Computed values

monoclinic HfO2 (space group P21/c), N on O's site next to Ti on Hf's site / HSE06 hybrid DFT (remark: the host may rearrange around N_O–Ti_Hf(+5)) / net spin moment (charge +5) 0 μB